First-principles data

## Ir2RhAl3 (P-3m1)
LAK results
energy of mixing from IrAl and RhAl in the Pm-3m structure: -2.038 meV/atom